First-principles data

Li5CuI6 (P31m, trigonal) | r²SCAN+D4 | energy of formation -1.2 eV per atom
ScCrC2 (P6_3/mmc, hexagonal) | DFT-r2SCAN | density 4.83 g/cm³ | energy above competing phases 1 meV/atom | cohesive energy 6.07 eV/atom | states at Fermi level 0.37 per eV per atom